First-principles data

Q: What does r2SCAN give for monoclinic CoNiAl2 (space group P21, monoclinic)?
A: The formation enthalpy is -0.5 eV per atom.

Q: What does PET-MAD-S 1.6 (machine-learned potential) give for monoclinic HfVTi2Si8 (space group Cm, monoclinic)?
A: The formation enthalpy is -0.5 eV per atom.

Task: estimate the r2SCAN result for tetragonal K2ReICl5 (space group I4mm, tetragonal) (remark: doubtful: it includes the strain energy of another functional's geometry).
Answer: formation enthalpy -1.4 eV per atom

Task: estimate the PET-OMat-S (machine-learned potential) result for monoclinic ordered Cs0.75Rb0.25GaS2 (space group C2, monoclinic).
Answer: formation enthalpy -1.1 eV per atom